Relaxed structures from a DFT study of one Ar atom in amorphous Y2O3

They can include metastable forms, forms that only their symmetry keeps from distorting, and reference structures, such as a clean host or a free molecule. Many lattices were held, and may come from another functional. Learned potentials proposed many of the starting structures, and made any amorphous part.

A cell of the film (63 O and 42 Y atoms), relaxed in r2SCAN+rVV10:
105
Lattice="11.4549 0.092 0.0889 0.0923 11.5717 -0.1249 0.0897 -0.1228 11.455" pbc="T T T"
Y 5.302 8.981 0.104
O 0.723 0.831 0.219
O 4.075 1.639 0.247
O 6.642 10.877 0.389
O 7.125 5.206 0.492
Y 2.927 6.021 0.485
O 9.609 6.494 0.598
Y 11.232 8.208 0.569
O 9.254 0.521 0.695
O 10.213 3.525 0.949
O 6.902 2.175 1.001
O 7.296 8.279 1.044
O 3.954 10.56 1.046
O 1.018 6.608 1.428
Y 5.471 3.822 1.49
Y 8.479 10.13 1.5
O 4.191 7.706 1.608
Y 5.242 0.624 1.844
Y 8.802 2.186 2.17
O 3.679 4.918 2.246
Y 11.019 5.273 2.244
Y 0.237 0.025 2.31
Y 7.789 6.55 2.306
O 10.546 9.559 2.294
Y 3.331 9.469 2.766
O 1.093 1.965 3.049
O 4.44 2.299 3.084
O 6.455 4.903 3.201
O 9.78 6.67 3.435
Y 4.69 6.435 3.535
O 1.642 10.502 3.484
O 9.933 0.825 3.578
O 4.926 10.867 3.591
O 7.198 1.723 3.734
Y 2.62 3.592 3.658
O 7.989 9.955 3.735
O 9.435 3.734 3.771
O 0.609 4.657 3.99
O 6.591 7.461 4.044
Y 9.916 8.777 4.363
O 3.779 8.292 4.565
Y 11.129 2.449 4.674
Y 7.4 3.716 4.768
Y 5.955 9.339 4.86
Y 8.21 0.261 4.956
Y 4.668 1.248 5.014
O 3.456 5.405 4.973
Y 10.433 5.518 5.448
O 0.387 8.578 5.456
O 2.99 2.698 5.649
Y 1.712 10.341 5.664
Y 2.169 7.049 5.82
O 0.403 0.598 5.975
O 5.792 2.923 6.023
O 9.335 7.396 6.014
O 6.423 11.504 6.115
O 9.286 10.288 6.283
O 3.255 0.136 6.385
O 8.507 4.768 6.432
O 11.253 3.506 6.572
O 8.749 1.761 6.67
Y 4.08 4.322 6.881
O 0.309 6.272 6.955
O 5.964 8.845 7.112
Y 7.65 6.723 7.233
Y 1.77 1.842 7.312
O 2.844 8.986 7.279
Y 10.321 0.29 7.548
O 2.994 6.174 7.542
Y 10.659 8.269 7.598
O 5.7 5.808 7.665
Y 6.712 1.949 7.755
Y 7.629 10.2 7.811
Y 4.363 10.86 7.947
Y 9.655 3.553 7.982
O 2.424 3.625 8.319
O 0.194 10.108 8.278
Y 4.498 7.548 8.384
O 8.58 8.369 8.467
O 5.227 3.259 8.675
Y 1.258 5.502 8.909
O 6.152 0.166 8.975
O 11.236 1.62 9.026
O 2.917 0.826 9.101
O 8.992 11.41 9.114
O 8.331 5.705 9.184
Y 1.822 8.816 9.331
O 7.947 2.883 9.511
O 10.851 4.354 9.631
O 11.565 7.537 9.622
Y 6.247 4.964 9.715
O 3.977 9.657 9.777
O 2.872 6.988 10.021
O 6.095 7.409 9.996
Y 3.62 2.895 10.074
Y 10.813 11.064 10.438
Y 8.35 7.582 10.509
Y 7.513 0.81 10.707
Y 0.344 2.673 10.792
O 1.888 4.138 10.983
Y 9.073 4.515 10.97
Y 2.898 11.423 10.986
O 4.653 4.539 11.098
O 9.639 9.277 11.128
O 1.158 9.713 11.21

A cell of the film with one added Ar (1 Ar, 63 O and 42 Y atoms), relaxed in r2SCAN+rVV10:
106
Lattice="11.4605 0.2655 0.0945 0.2655 11.884 0.126 0.0944 0.126 11.3829" pbc="T T T"
O 4.552 9 0.147
O 10.158 7.826 0.225
O 10.359 11.2 0.369
O 9.919 2.315 0.637
O 10.535 4.928 0.591
O 7.282 8.766 0.598
Y 3.533 7.12 0.745
O 1.436 7.473 0.659
O 1.357 1.916 0.8
O 7.224 3.133 0.863
O 7.732 5.791 1.071
Y 0.255 9.407 1.216
Y 2.834 0.391 1.252
Y 6.094 1.32 1.33
Y 3.041 3.696 1.364
O 4.658 5.267 1.37
Y 0.239 5.965 1.764
O 7.173 11.142 1.81
Y 11.031 0.996 1.969
Y 9.056 3.92 1.984
Y 8.73 7.693 1.994
O 1.53 10.875 2.038
Y 5.561 9.458 2.093
O 4.11 1.977 2.216
O 1.461 4.396 2.715
O 3.76 8.192 2.713
O 11.009 8.313 2.816
Y 6.203 5.441 2.905
O 4.332 11.212 2.941
O 9.833 5.919 3.061
O 6.328 7.548 3.445
O 6.679 1.349 3.459
O 10.214 11.377 3.463
O 10.179 2.569 3.637
O 1.091 0.889 3.679
O 8.509 9.09 3.655
O 7.805 4.353 3.888
Y 8.003 11.287 3.869
Y 2.457 10.696 4.127
Ar 1.487 6.748 4.208
Y 4.536 1.284 4.313
Y 0.926 3.044 4.331
O 4.724 5.263 4.414
Y 4.112 7.331 4.674
Y 10.507 9.302 4.659
Y 10.661 0.722 5.083
Y 7.66 2.521 5.077
Y 9.431 5.361 5.125
O 2.872 2.642 5.242
Y 7.284 8.355 5.339
O 6.449 10.462 5.279
O 0.558 10.458 5.397
O 8.539 0.604 5.704
O 3.044 9.114 5.686
O 3.616 11.825 5.717
O 5.69 2.534 5.782
O 11.391 4.806 5.926
Y 4.231 4.093 6.176
O 0.303 1.745 6.34
O 5.413 7.978 6.338
O 8.918 9.671 6.301
O 11.293 8.04 6.38
O 2.98 5.965 6.53
O 8.381 6.722 6.498
O 8.785 3.762 6.582
Y 4.839 10.271 6.719
Y 2.312 1.253 7.026
Y 1.342 9.372 7.113
Y 0.902 6.002 7.212
Y 8.001 11.316 7.605
Y 10.758 3.442 7.744
O 5.21 5.098 7.918
Y 9.514 8.309 7.878
Y 7.422 4.872 7.971
Y 4.207 7.12 7.99
O 5.898 11.824 8.014
O 3.601 2.606 8.145
O 2.173 11.186 8.251
O 2.05 7.633 8.462
O 1.098 4.193 8.578
O 4.744 9.167 8.71
O 11.088 9.697 8.711
O 10.74 6.799 8.948
O 7.929 9.511 9.137
O 9.251 12.117 9.222
Y 5.26 1.602 9.346
O 6.846 3.243 9.329
O 11.18 1.979 9.389
O 9.407 4.202 9.417
Y 3.25 4.414 9.397
O 7.388 6.382 9.598
Y 11.434 11.675 9.7
Y 0.576 7.902 10.034
Y 3.469 10.371 9.994
Y 6.332 8.302 10.141
O 4.575 6.505 10.182
Y 8.644 2.221 10.263
Y 9.363 6.114 10.568
O 6.936 0.805 10.734
O 1.428 9.957 10.657
O 3.986 0.285 10.773
Y 0.311 3.29 10.761
O 4.465 3.306 10.836
Y 6.169 4.786 11.012
Y 8.346 10.82 11.147
O 2.013 4.845 11.184

A cell of the film with one added Ar (1 Ar, 63 O and 42 Y atoms), relaxed in r2SCAN+rVV10:
106
Lattice="11.4605 0.2655 0.0945 0.2655 11.884 0.126 0.0944 0.126 11.3829" pbc="T T T"
O 10.274 11.223 0.35
O 10.163 8.003 0.426
O 7.187 8.736 0.504
Y 3.47 6.904 0.584
O 1.418 7.526 0.589
O 9.964 2.443 0.741
O 10.607 5.103 0.744
O 7.297 3.069 0.837
O 1.381 2.095 1.022
O 7.739 5.748 1.086
Y 2.876 0.413 1.191
Y 0.273 9.459 1.228
Y 6.123 1.258 1.291
O 4.725 5.156 1.313
Y 3.037 3.701 1.523
O 7.138 11.054 1.811
O 1.458 11.069 1.949
Y 9.046 4.022 2.017
Y 0.313 6.196 2.014
Y 8.522 7.721 1.991
Y 5.43 9.37 1.972
Y 11.042 1.095 2.073
O 4.158 1.924 2.211
O 3.882 7.816 2.575
O 4.196 11.083 2.838
Y 6.122 5.556 2.925
O 1.596 4.677 2.957
O 0.425 8.262 3.062
O 9.855 6.224 3.188
O 6.57 7.646 3.224
O 6.763 1.327 3.404
O 10.249 11.453 3.509
O 8.706 9.086 3.655
O 0.982 0.936 3.806
O 10.158 2.741 3.755
Y 8.047 11.248 3.85
O 7.785 4.471 3.893
Y 2.273 10.736 4.071
Y 4.627 1.205 4.253
Y 0.924 3.134 4.408
O 4.646 5.289 4.379
Y 3.575 7.182 4.61
Y 10.604 9.264 4.713
Y 7.7 2.558 5.018
Y 10.625 0.778 5.202
O 2.909 2.595 5.153
Y 9.436 5.409 5.167
Y 7.202 8.343 5.255
O 6.443 10.465 5.277
O 2.855 9.092 5.538
O 0.474 10.536 5.541
O 3.621 11.774 5.525
O 8.486 0.619 5.705
O 5.716 2.503 5.684
O 11.379 4.799 6.011
O 5.192 7.921 6.042
Y 4.27 4.049 6.121
O 8.867 9.638 6.285
O 11.297 7.966 6.398
O 0.367 1.722 6.509
O 2.861 5.896 6.455
O 8.307 6.73 6.52
O 8.803 3.755 6.611
Y 4.7 10.197 6.63
Y 2.456 1.197 6.88
Y 1.345 9.363 7.13
Y 0.861 5.986 7.298
Y 7.899 11.271 7.524
O 5.291 5.129 7.743
Y 10.737 3.436 7.843
Y 4.205 7.045 7.859
Y 9.471 8.315 7.86
O 3.698 2.636 8.025
Y 7.454 4.879 7.986
O 2.617 10.992 7.996
O 5.793 11.774 7.968
O 2.06 7.617 8.487
O 4.814 9.034 8.6
O 1.069 4.179 8.729
O 11.069 9.729 8.689
O 10.708 6.865 9.031
O 7.905 9.448 9.108
O 9.146 12.046 9.173
Y 5.319 1.548 9.321
O 6.856 3.215 9.31
Y 3.297 4.362 9.448
O 10.853 2.029 9.539
O 9.403 4.296 9.527
O 7.396 6.33 9.656
Y 11.236 11.693 9.737
Ar 1.989 1.295 9.768
Y 3.551 10.276 9.933
Y 0.559 7.982 10.04
O 4.548 6.307 10.052
Y 6.308 8.205 10.064
Y 8.668 2.24 10.327
O 1.424 10.072 10.6
O 6.97 0.791 10.719
Y 9.371 6.186 10.655
O 4.465 3.164 10.841
Y 0.275 3.431 10.904
Y 6.219 4.685 11.039
O 4.476 11.959 10.992
Y 8.283 10.765 11.107
O 2.145 4.888 11.286
O 4.566 8.925 11.411

A cell of the film with one added Ar (1 Ar, 63 O and 42 Y atoms), relaxed in r2SCAN+rVV10:
106
Lattice="11.4605 0.2655 0.0945 0.2655 11.884 0.126 0.0944 0.126 11.3829" pbc="T T T"
O 10.404 11.303 0.429
O 9.962 2.435 0.649
O 10.553 5.112 0.604
Y 3.518 6.992 0.643
O 1.481 7.513 0.583
O 10.273 8.02 0.654
O 1.374 2.04 0.803
O 7.313 3.099 0.837
O 7.58 5.989 0.914
O 7.23 8.867 0.929
Y 2.887 0.473 1.094
Y 6.195 1.27 1.324
O 4.686 5.138 1.266
Y 0.321 9.424 1.275
Y 3.003 3.702 1.392
O 7.407 11.199 1.828
Y 11.054 1.037 1.909
Y 9.104 4.021 1.947
Y 0.333 6.132 1.879
O 1.553 11.059 1.89
Y 8.618 7.662 2.146
O 4.187 1.99 2.151
Y 5.533 9.428 2.331
O 4.065 7.797 2.639
O 4.218 11.222 2.817
O 1.597 4.618 2.854
Y 6.063 5.527 2.895
O 9.925 6.068 3.122
O 0.644 8.165 3.097
O 6.721 7.494 3.351
O 10.379 11.315 3.446
O 6.684 1.251 3.47
O 10.096 2.678 3.624
O 1.011 0.991 3.668
O 7.785 4.466 3.777
Y 8.114 11.18 3.846
O 8.873 8.982 3.945
Y 2.319 10.827 4.021
Y 4.547 1.331 4.254
Y 0.915 3.154 4.356
O 4.638 5.321 4.408
O 6.241 10.149 4.557
Y 3.567 7.209 4.658
Y 10.882 9.243 4.665
Y 7.711 2.576 4.878
Y 10.69 0.782 5.062
Y 9.415 5.398 5.135
O 2.869 2.652 5.17
Y 7.215 8.217 5.345
O 2.914 9.181 5.417
O 8.546 0.595 5.575
O 5.745 2.678 5.632
O 0.57 10.591 5.592
O 3.576 11.839 5.605
O 11.361 4.85 5.937
Y 4.202 4.102 6.134
O 5.214 7.895 6.148
O 0.306 1.825 6.324
Y 4.846 10.228 6.35
O 11.322 8.059 6.418
O 8.79 3.699 6.517
O 2.88 5.994 6.482
O 8.363 6.671 6.562
O 8.108 9.693 6.826
Y 2.3 1.235 6.98
Y 1.555 9.447 7.228
Y 0.838 6.03 7.259
Y 7.962 11.691 7.519
O 5.824 11.98 7.605
Y 10.726 3.462 7.76
Y 7.345 4.745 7.902
O 5.138 5.06 7.881
Y 9.502 8.368 7.912
Y 4.18 7.144 7.967
O 3.578 2.615 8.067
O 3.931 9.359 8.143
O 1.951 11.369 8.349
O 1.072 4.169 8.614
O 2.012 7.498 8.565
O 11.143 9.696 8.669
O 10.735 6.799 8.96
O 6.868 3.052 9.224
Y 5.188 1.568 9.266
O 9.213 11.923 9.263
O 10.993 1.998 9.428
Y 3.229 4.41 9.373
O 9.418 4.204 9.462
Ar 6.323 10.167 9.461
O 7.278 5.979 9.636
Y 11.439 11.676 9.675
O 8.463 8.444 9.855
Y 3.388 10.256 10.011
O 4.599 6.448 10.122
Y 0.512 7.916 10.064
Y 8.699 2.16 10.28
Y 9.31 6.201 10.494
O 3.949 0.218 10.6
O 6.939 0.722 10.717
Y 6.562 7.769 10.738
O 1.363 9.953 10.671
O 4.412 3.187 10.757
Y 0.259 3.411 10.753
Y 6.158 4.555 10.969
O 2.065 4.902 11.205
Y 8.465 10.717 11.298
O 4.639 8.984 11.45

A cell of the film with one added Ar (1 Ar, 63 O and 42 Y atoms), relaxed in r2SCAN+rVV10:
106
Lattice="11.4605 0.2655 0.0945 0.2655 11.884 0.126 0.0944 0.126 11.3829" pbc="T T T"
O 10.383 7.741 0.415
O 10.479 11.145 0.438
O 7.563 6.202 0.585
Y 3.704 7.274 0.581
O 9.66 2.221 0.73
O 1.591 7.401 0.697
O 10.529 4.841 0.77
O 1.251 1.931 0.901
O 7.448 9.024 0.906
Y 2.821 0.446 1.132
Y 0.39 9.299 1.23
O 6.979 3.539 1.291
O 4.557 5.347 1.267
Y 6.131 1.5 1.407
Y 3.007 3.788 1.432
Y 0.295 6.031 1.887
O 7.181 11.342 1.891
Y 10.975 0.912 1.97
O 1.482 10.969 1.951
Y 9.071 3.856 2.135
Y 8.674 7.675 2.079
O 4.083 2.017 2.177
Y 5.602 9.599 2.258
O 4.021 8.087 2.573
Y 6.134 5.34 2.831
O 1.571 4.598 2.916
O 4.17 11.27 2.9
O 9.798 5.963 3.076
O 11.609 8.345 3.129
O 6.742 7.367 3.224
O 6.62 1.372 3.554
O 10.214 11.413 3.554
O 0.932 0.941 3.706
O 8.709 9.077 3.743
O 10.102 2.685 3.759
Y 8.012 11.279 3.924
O 7.739 4.353 3.974
Y 2.228 10.829 4.045
Y 4.443 1.294 4.272
O 4.614 5.193 4.269
Y 0.901 3.088 4.37
Y 3.576 7.164 4.517
O 6.224 10.187 4.692
Y 10.605 9.261 4.801
Y 9.42 5.292 5.115
Y 10.557 0.794 5.165
Y 7.549 2.517 5.183
O 2.851 2.653 5.215
Y 7.225 8.186 5.178
O 2.802 9.13 5.324
O 0.466 10.582 5.575
O 3.501 11.823 5.683
O 8.414 0.566 5.793
O 5.581 2.423 5.86
O 5.119 7.843 5.884
O 11.368 4.782 5.974
Y 4.253 4.108 6.131
Y 4.674 10.127 6.296
O 0.313 1.775 6.354
O 2.892 5.981 6.384
O 8.423 6.699 6.402
O 11.434 8.059 6.495
O 8.733 9.611 6.457
O 8.769 3.725 6.65
Y 2.313 1.314 7.051
Y 1.46 9.496 7.141
Y 0.879 5.943 7.237
O 5.383 5.199 7.701
Y 10.741 3.386 7.777
Y 7.979 11.27 7.771
Y 4.215 7.043 7.89
Y 7.549 5.005 7.979
Y 9.523 8.256 8.023
Ar 6.405 8.676 7.985
O 3.593 9.181 8.033
O 5.756 11.576 8.041
O 3.618 2.725 8.11
O 1.947 11.419 8.35
O 1.042 4.023 8.6
O 11.261 9.593 8.781
O 2.297 6.687 8.934
O 10.876 6.777 9.004
O 7.987 6.765 9.209
O 9.278 12.141 9.241
Y 5.226 1.702 9.329
O 6.869 3.362 9.377
Y 3.027 4.466 9.423
O 11.046 1.947 9.492
O 9.471 4.214 9.485
O 8.204 9.615 9.537
Y 11.502 11.612 9.737
Y 3.601 10.456 9.812
O 5.033 6.643 10.124
Y 0.78 7.782 10.064
Y 8.706 2.216 10.159
O 3.912 0.431 10.625
Y 9.535 6.094 10.621
Y 6.816 8.082 10.611
O 1.662 9.87 10.669
O 6.929 0.987 10.781
Y 0.235 3.25 10.828
O 4.41 3.341 10.82
Y 6.073 4.774 10.988
O 1.888 4.732 11.236
O 4.891 9.257 11.339
Y 8.399 10.979 11.312

A cell of the film with one added Ar (1 Ar, 63 O and 42 Y atoms), relaxed in r2SCAN+rVV10:
106
Lattice="11.5932 -0.1569 -0.0326 -0.1569 11.7112 -0.0933 -0.0327 -0.0933 11.6303" pbc="T T T"
Y 3.546 4.778 0.206
O 8.398 5.681 0.316
O 4.171 0.891 0.375
O 6.296 10.698 0.564
Y 10.043 7.11 0.682
O 3.038 9.294 0.652
O 0.856 0.309 0.75
O 5.563 7.8 0.802
O 8.763 8.9 0.962
Y 10.573 1.751 1.072
O 0.21 8.774 1.175
Y 7.327 3.964 1.402
Y 2.452 1.915 1.507
O 2.508 6.455 1.516
O 6.715 1.751 1.826
Y 1.696 10.487 1.95
O 9.292 3.194 2.117
O 3.586 3.647 2.058
O 10.871 5.831 2.088
Y 3.933 8 2.212
Y 7.032 8.587 2.335
Y 5.321 0.028 2.387
Y 10.005 10.098 2.55
O 0.491 2.626 2.697
O 9.755 0.557 2.886
Y 0.786 7.27 2.892
O 3.222 0.302 3.047
O 5.268 9.541 3.341
Y 10.743 4.215 3.476
O 0.297 10.964 3.537
Y 7.991 1.915 3.677
O 7.076 3.953 3.666
Y 3.103 4.859 3.711
O 7.393 6.963 3.656
O 2.266 8.846 3.674
O 10.765 8.298 3.836
O 8.289 9.67 3.76
O 4.357 6.653 3.895
O 6.23 0.528 4.284
O 1.165 5.592 4.329
Y 11.414 1.071 4.372
Y 6.132 5.532 4.862
Y 9.041 7.501 5.05
O 9.854 2.687 5.052
Y 6.708 10.376 5.149
O 10.249 5.577 5.198
O 4.255 4.222 5.342
Y 0.464 9.582 5.342
Y 3.509 0.231 5.372
Y 3.864 8.337 5.41
O 1.72 1.729 5.604
O 10.793 11.184 5.949
O 4.738 10.25 6.23
Ar 6.575 2.714 6.392
O 7.75 5.883 6.38
Y 0.552 6.259 6.389
O 7.934 8.865 6.5
O 1.939 10.762 6.452
Y 9.235 4.279 6.633
O 5.058 7.075 6.677
O 2.104 7.958 6.658
O 10.795 8.075 6.699
O 7.672 -0.071 6.83
Y 3.09 3.225 6.909
O 4.097 1.239 7.169
Y 9.237 10.52 7.353
Y 0.841 0.714 7.484
O 1.926 5.07 7.506
Y 6.932 7.406 7.843
Y 5.794 0.081 8.065
O 10.769 5.141 8.086
Y 3.703 6.178 8.39
Y 2.488 9.659 8.365
O 1.662 2.429 8.488
O 8.388 3.458 8.541
O 10.609 0.304 8.675
O 4.121 3.962 8.697
Y 10.513 7.551 8.846
O 5.823 5.966 9.115
O 1.547 11.511 9.201
O 4.182 10.848 9.3
Y 6.159 3.779 9.422
O 8.536 6.679 9.394
O 9.639 9.491 9.378
O 5.417 1.751 9.546
Y 0.987 4.162 9.53
Y 9.115 1.564 9.635
O 3.435 8.088 9.633
O 0.716 8.929 9.614
O 7.488 0.015 9.671
Y 3.252 1.361 9.839
O 6.572 8.674 9.85
Y 9.424 4.7 10.116
O 2.372 5.709 10.269
Y 11.382 10.778 10.316
O 10.709 2.952 10.582
O 11.167 6.284 10.632
Y 8.061 10.057 10.808
Y 6.716 6.66 10.931
Y 4.734 9.448 10.863
O 7.733 2.79 11.027
Y 1.678 7.613 11.106
O 2.3 2.96 11.189
O 9.69 0.065 11.396
Y 6.335 1.036 11.378
O 5.681 4.638 11.522

A cell of the film with one added Ar (1 Ar, 63 O and 42 Y atoms), relaxed in r2SCAN+rVV10:
106
Lattice="11.5932 -0.1569 -0.0326 -0.1569 11.7112 -0.0933 -0.0327 -0.0933 11.6303" pbc="T T T"
Y 3.594 4.724 0.208
O 8.458 5.641 0.217
O 4.156 0.803 0.36
O 6.28 10.748 0.528
O 0.877 0.274 0.676
Y 10.034 7.154 0.713
O 3.058 9.166 0.717
O 5.629 7.84 0.906
O 8.828 9.051 0.975
Y 10.593 1.724 1.066
Y 7.419 3.841 1.142
O 0.312 8.586 1.165
Y 2.454 1.847 1.46
O 2.541 6.303 1.58
O 6.619 1.885 1.862
Y 1.632 10.387 1.923
O 3.661 3.535 1.976
O 10.741 5.811 2.147
Y 6.896 9.214 2.113
O 9.201 3.141 2.224
Y 3.957 7.871 2.302
Y 5.322 0.189 2.51
O 0.562 2.644 2.622
O 9.948 0.564 2.82
Y 0.738 7.197 2.918
Y 9.72 10.071 2.902
O 3.107 0.241 2.997
Ar 7.345 6.033 3.089
O 7.445 11.161 3.126
Y 10.785 4.146 3.508
O 5.111 9.429 3.456
O 0.228 10.807 3.501
Y 3.025 4.781 3.557
Y 8.084 1.706 3.738
O 2.23 8.704 3.746
O 10.741 8.21 3.907
O 8.083 8.774 3.894
O 4.393 6.459 4.026
Y -0.021 1.169 4.314
O 1.111 5.484 4.337
O 5.59 0.518 4.597
O 7.31 3.53 4.944
O 10.029 2.506 4.989
O 4.055 3.733 5.006
Y 6.665 10.329 5.085
O 10.188 5.424 5.246
Y 3.561 0.194 5.324
Y 9.134 7.433 5.321
Y 0.494 9.491 5.325
Y 3.884 8.285 5.427
O 1.744 1.658 5.586
Y 5.711 5.025 5.62
O 10.77 11.09 5.884
Y 8.892 4.033 6.328
O 7.692 5.985 6.414
O 4.786 10.122 6.379
O 1.951 10.643 6.422
Y 0.543 6.079 6.46
O 8.003 8.937 6.644
O 7.649 0.047 6.651
O 5.07 7.036 6.717
O 10.903 7.918 6.692
Y 3.121 3.113 6.832
O 2.238 7.764 6.828
O 3.941 1.111 7.298
Y 9.179 10.681 7.333
Y 0.886 0.667 7.419
O 2.037 4.93 7.536
O 4.893 4.244 7.559
Y 6.904 7.492 7.91
Y 5.773 0.134 7.956
O 10.916 5.192 8.206
Y 3.666 6.272 8.317
Y 2.553 9.636 8.342
O 8.334 3.487 8.45
O 1.737 2.378 8.495
O 10.637 0.392 8.607
Y 10.559 7.614 8.854
O 1.53 11.437 9.135
O 5.734 6.057 9.235
Y 6.231 3.856 9.253
O 9.66 9.572 9.333
O 4.239 10.882 9.339
O 8.534 6.762 9.376
O 5.277 1.942 9.539
Y 1.006 4.1 9.524
O 7.455 0.083 9.578
Y 9.142 1.625 9.601
O 0.744 8.927 9.642
O 3.452 8.102 9.659
Y 3.204 1.205 9.84
Y 9.509 4.811 9.949
O 6.582 8.714 9.935
O 2.455 5.632 10.221
Y 11.377 10.799 10.271
O 10.69 3.004 10.566
O 11.167 6.355 10.668
Y 8.089 10.139 10.743
Y 4.699 9.456 10.905
O 7.702 2.724 10.952
Y 6.733 6.69 10.987
O 2.352 2.924 11.131
Y 1.687 7.562 11.113
O 9.689 0.163 11.29
Y 6.223 1.046 11.315
O 5.717 4.629 11.491

A cell of the film with one added Ar (1 Ar, 63 O and 42 Y atoms), relaxed in r2SCAN+rVV10:
106
Lattice="11.5932 -0.1569 -0.0326 -0.1569 11.7112 -0.0933 -0.0327 -0.0933 11.6303" pbc="T T T"
Y 3.52 4.831 0.206
O 8.429 5.619 0.27
O 4.125 0.93 0.364
O 6.274 10.804 0.449
O 3.015 9.383 0.63
O 0.803 0.392 0.694
Y 10.058 7.009 0.78
O 5.555 7.814 0.772
Y 10.475 1.705 1.047
O 8.663 8.764 0.95
Y 7.281 3.901 1.188
O 0.173 8.8 1.181
Y 2.393 1.987 1.522
O 2.571 6.535 1.557
O 6.582 1.873 1.846
Y 1.633 10.551 1.883
O 3.482 3.743 2.082
O 11.118 5.728 2.103
O 9.076 3.136 2.155
Y 3.945 8.18 2.208
Y 5.299 0.024 2.329
Y 7.031 8.243 2.428
Y 9.895 10.014 2.522
O 0.335 2.601 2.613
O 9.638 0.474 2.873
Y 0.834 7.373 2.929
O 3.186 0.327 2.977
O 5.398 9.586 3.188
Y 10.469 4.152 3.382
O 0.191 10.903 3.454
O 7.662 6.565 3.594
O 2.336 9.062 3.649
Y 3.263 5.151 3.654
Y 7.92 1.826 3.819
O 4.706 6.767 3.762
O 10.733 8.266 3.798
O 8.251 9.422 3.783
O 6.185 0.46 4.236
Y 11.38 0.994 4.314
O 1.841 6.524 4.65
O 7.487 3.716 4.841
O 9.968 2.55 5.02
Ar 1.129 3.853 5.017
Y 6.215 5.516 5.071
Y 9.106 7.457 5.109
Y 6.653 10.295 5.083
O 4.316 4.277 5.237
O 10.401 5.498 5.168
Y 3.497 0.038 5.277
Y 0.389 9.618 5.289
O 1.74 1.397 5.543
Y 3.69 8.138 5.471
O 10.756 11.151 5.926
O 4.715 10.073 6.162
Y 9.062 4.149 6.419
O 7.878 6.03 6.468
Y 0.61 6.278 6.516
O 7.965 8.91 6.508
O 1.928 10.578 6.487
O 5.121 6.974 6.618
O 7.628 -0.01 6.689
O 10.888 8.042 6.687
Y 3.279 3.158 6.844
O 4.284 1.212 6.885
O 2.312 7.766 7.107
Y 9.157 10.614 7.342
Y 0.876 0.642 7.451
O 1.962 4.961 7.527
Y 6.929 7.483 7.859
Y 5.797 0.11 7.984
O 10.816 5.16 8.161
O 1.808 2.351 8.412
O 8.331 3.444 8.435
Y 3.665 6.217 8.385
Y 2.489 9.611 8.435
O 4.249 4.028 8.499
O 10.613 0.36 8.637
Y 10.504 7.614 8.862
O 5.835 6.018 9.126
O 1.527 11.489 9.212
Y 6.17 3.813 9.337
O 9.611 9.55 9.335
O 4.193 10.868 9.276
Y 1.035 4.087 9.448
O 8.53 6.743 9.395
O 5.346 1.772 9.489
O 7.498 0.034 9.587
Y 9.102 1.595 9.579
O 3.442 8.071 9.744
O 0.688 8.948 9.671
O 6.566 8.708 9.831
Y 3.214 1.276 9.919
Y 9.483 4.765 9.955
O 2.323 5.69 10.258
Y 11.343 10.798 10.29
O 10.661 2.953 10.562
O 11.12 6.366 10.671
Y 8.035 10.062 10.809
Y 6.75 6.697 10.913
Y 4.74 9.459 10.855
O 7.69 2.765 10.979
Y 1.653 7.616 11.132
O 2.317 2.981 11.164
Y 6.268 1.046 11.311
O 9.642 0.047 11.37
O 5.649 4.644 11.474

A cell of the film with one added Ar (1 Ar, 63 O and 42 Y atoms), relaxed in r2SCAN+rVV10:
106
Lattice="11.5932 -0.1569 -0.0326 -0.1569 11.7112 -0.0933 -0.0327 -0.0933 11.6303" pbc="T T T"
Y 3.512 4.814 0.204
O 8.381 5.654 0.22
O 4.114 0.906 0.384
O 6.237 10.771 0.516
Y 10.005 7.074 0.614
O 2.989 9.324 0.617
O 0.835 0.359 0.729
O 5.528 7.813 0.788
O 8.683 8.848 0.974
Y 10.562 1.751 1.057
Y 7.373 3.932 1.201
O 0.132 8.804 1.173
Y 2.446 1.958 1.545
O 2.484 6.496 1.516
O 6.63 1.915 1.83
Y 1.651 10.512 1.913
O 10.852 5.82 2.041
O 3.507 3.747 2.095
O 9.227 3.214 2.169
Y 3.895 8.059 2.189
Y 5.369 -0.031 2.388
Y 7.016 8.37 2.405
Y 9.966 10.012 2.576
O 0.483 2.606 2.668
O 9.782 0.503 2.838
Y 0.737 7.292 2.858
O 3.224 0.227 3.037
O 5.297 9.496 3.328
Y 10.786 4.215 3.469
O 0.281 10.896 3.535
Y 8.113 1.893 3.727
Y 3.097 5.017 3.743
O 7.429 6.702 3.65
O 2.249 8.839 3.674
O 8.292 9.436 3.802
O 4.433 6.727 3.852
O 10.763 8.251 3.869
O 6.652 0.311 4.048
Ar 4.848 2.381 4.203
Y 11.447 1.028 4.334
O 1.12 5.613 4.305
O 7.353 3.729 4.835
O 9.998 2.586 4.996
Y 6.102 5.597 5.117
Y 9.03 7.461 5.091
Y 6.727 10.304 5.149
O 10.181 5.491 5.181
Y 3.387 0.188 5.375
Y 3.835 8.364 5.39
Y 0.433 9.54 5.362
O 1.7 1.715 5.612
O 4.099 4.602 5.576
O 10.76 11.158 5.947
O 4.7 10.302 6.154
Y 8.919 4.127 6.369
Y 0.439 6.191 6.409
O 7.769 6.045 6.49
O 7.967 8.915 6.533
O 1.869 10.758 6.492
O 5.109 7.186 6.66
O 2.117 7.919 6.681
O 10.799 8.014 6.686
O 7.616 -0.023 6.808
Y 3.049 3.235 6.926
O 4.189 1.321 7.006
Y 9.183 10.593 7.364
Y 0.774 0.738 7.491
O 1.829 5.052 7.552
Y 6.929 7.524 7.899
Y 5.751 0.152 8.019
O 10.704 5.18 8.113
Y 3.653 6.202 8.312
O 8.238 3.428 8.421
Y 2.435 9.659 8.372
O 1.654 2.423 8.51
O 10.563 0.352 8.674
O 4.068 4.014 8.68
Y 10.492 7.596 8.833
O 5.797 6.002 9.083
O 1.487 11.522 9.199
O 4.13 10.875 9.26
Y 6.082 3.803 9.355
O 8.517 6.794 9.447
O 9.599 9.543 9.376
O 5.311 1.776 9.548
Y 0.946 4.196 9.523
Y 9.051 1.593 9.607
O 3.409 8.098 9.614
O 0.677 8.958 9.619
O 7.432 0.05 9.672
Y 3.167 1.343 9.911
Y 9.385 4.749 9.894
O 6.532 8.723 9.871
O 2.359 5.728 10.256
Y 11.329 10.801 10.314
O 10.62 2.997 10.548
O 11.179 6.312 10.593
Y 4.69 9.481 10.834
Y 8.02 10.089 10.836
Y 6.676 6.68 10.913
O 7.67 2.804 10.971
Y 1.648 7.617 11.083
O 2.26 2.983 11.228
O 9.649 0.103 11.38
Y 6.244 1.072 11.367
O 5.649 4.651 11.496
